H_i close to the Si(001)–HfSiO4 boundary (0.2 Å into the amorphous HfSiO4 from interface 1, the upper (001) face of Si against HfSiO4, bonded to 1 Si at charge +1, bonded to 1 Si at charge -1) was studied in hybrid DFT (HSE06) (remark: one site in one model; its rebonding leaves an atom further out short of a bond), where its net magnetic moment (spin only) in charge state 0 equals 1 Bohr magnetons, its nearest-neighbor distance of the H atom, to Si, charge state 0 equals 1.485 Å, its Q(H) from IAO analysis, charge state 0 equals -0.07 e and its maximum on-site spin moment from Hirshfeld partitioning, on Si, charge state 0 equals 0.50 Bohr magnetons. a Ge dangling bond (backed by two Si and one Ge) with N in place of the Ge near the interface of SiO2 on relaxed Si0.75Ge0.25(001) (0.9 Å into the Si0.75Ge0.25 from interface 1) was studied in DFT (r2SCAN) (remark: one site in one model; not checked against measurements), where its passivation reaction energy (negative if exothermic) exchanging atoms with N2 molecules and Ge (Fermi level at mid-gap of Si0.75Ge0.25) equals -0.61 eV. Within HSE06 on r²SCAN geometries, an O atom (bonded to 1 In, 1 Ga and 1 Zn; 2.74 Å from the defect) at an O vacancy holding two H (charge 0; as two H on metals; the missing O was bonded to 1 Ga and 2 Zn; nearest metals Ga at 1.9 Å, Zn at 1.9 Å, Zn at 2.1 Å, Zn at 3.1 Å and Ga at 3.3 Å) in amorphous In-Ga-Zn oxide (In:Ga:Zn = 1:1:2) (remark: such values missed their lab check; a learned potential made the glass) is found to have a ¹⁷O quadrupolar coupling constant C_Q of 5.85 MHz. Within r²SCAN+rVV10 on r²SCAN geometries, cleavage fracture along a (100) sheet of H_i defects in titanium nitride (space group Fm-3m) (2.79 H per nm² or 1 per 4 primitive cells of the plane, neutral cell, cut between atomic planes 2.12 Å apart, with Ti and N outermost on both sides) (remark: not checked against measurements) is found to have a change in unrelaxed cleavage energy per H atom with respect to the pristine crystal of -1.00 eV, a critical stress σc for rigid cleavage, estimated at the r²SCAN peak-stress opening of 29.4 GPa and a relative change in peak traction compared with the pure crystal, estimated at the r2SCAN peak opening of -13.5 %. An In atom (bonded to 6 O; 2.97 Å from the defect) at interstitial H (charge +1; as a hydroxyl; nearest metals Zn at 2.4 Å, In at 2.5 Å, In at 2.6 Å, In at 2.7 Å and In at 3.0 Å) in amorphous In-Ga-Zn-O (In:Ga:Zn = 5:1:6) was studied in DFT (r2SCAN) (remark: not checked against measurements; a learned potential made the glass; the structure isn't a minimum in HSE06; without the cell's charged background, about 0.2 eV higher per unit of positive charge; with the core hole its sign may differ), where its In 1s BE shift (initial state only) vs. mean In BE of the defect-free film equals 0.13 eV and its ΔEB(In 1s, initial state) with respect to the same site in the defect-free cell equals 0.27 eV. Within LAK on r²SCAN geometries, Sn-doped InSb (F-43m, 2.3×10²⁰ cm⁻³, 1.56% of In sites substituted) (periodic array of neutral dopants, at the undoped r2SCAN+rVV10 lattice, no spin-orbit coupling) (remark: the same calculation in HSE06 missed its lab check; the sampled k-points may miss some valleys) is found to have a Fermi energy referenced to the VBM of 1.083 eV, a blue shift of the absorption edge of 0.782 eV, an electron effective mass from the plasma frequency of 0.165 mₑ and an intraband plasma frequency of 1.37 eV. the dissociation of adsorbed CH2CHCH2 into adsorbed CH2CHCH and H on Al/Ir-terminated IrAl(110) with 3.9 preadsorbed Al atoms per nm² (1.02 nm² cell) was studied in harmonic transition-state theory on optB88-vdW//rev-vdW-DF2 (remark: the same calculation in rev-vdW-DF2 missed its lab check on clean surfaces' barriers; the barrier may be too high, as the path starts above the reactants' lowest state), where its log10(kf/s⁻¹) at 200 °C equals 2.2, its log10(kf/s⁻¹) at 300 °C equals 4.0, its log10(kf/s⁻¹) at 400 °C equals 5.3 and its base-10 logarithm of the per-site reverse rate constant in s⁻¹ at 300 °C and unit coverages equals 0.6. the reaction cyclo[CCCCHCHCH]* → cyclo[CCCCCHCH]* + H* on Si/Ti-terminated Ti5Si3(0001) was studied in harmonic transition-state theory on optB88-vdW//rev-vdW-DF2 (remark: the same calculation in rev-vdW-DF2 missed its lab check on barriers; the program warned about an electronic state), where its log10(kf/s⁻¹) at 200 °C equals -10.2, its log10(kf/s⁻¹) at 300 °C equals -6.1, its log10(kf/s⁻¹) at 400 °C equals -3.1 and its base-10 logarithm of the per-site reverse rate constant in s⁻¹ at 300 °C and unit coverages equals -4.1.